Calculated properties

CsScGeSe4 (space group I-4, tetragonal) | G0W0@r²SCAN, before the exciton | theoretical QP gap E_g (G₀W₀, no e–h interaction) 3.87 eV
Ag2GeS3 (space group Cmc21, orthorhombic) | G0W0@r²SCAN, before the exciton | theoretical QP gap E_g (G₀W₀, no e–h interaction) 1.66 eV